Simulation summary

## Zr2SSe3 in Cm, sheet, 3 layers
MACE-MPA-0+D3(BJ) (machine-learned potential) results
cleavage energy Ecl: 0.45 J/m2

## hexagonal WMoO4 in P-6m2, neutral vacant oxygen site (next to 3 W), 24-atom cell, chemical potentials of the pure elements
LDA results
remark: doubtful: it includes the strain energy of another functional's geometry
E_f: 5.30 eV

## cubic RuPtAl2 in Fm-3m, gallium substituting for aluminum, 12.5% Ga doping
LAK results
average DOS within approximately ±0.4 eV of the Fermi level: 0.289 states/eV per atom

## trigonal HgMg3S2Se2 in P3m1, (11-20) facet, thickness t = 4.1 Å
r²SCAN+D3(BJ) results
calculated VBM–CBM gap: 2.96 eV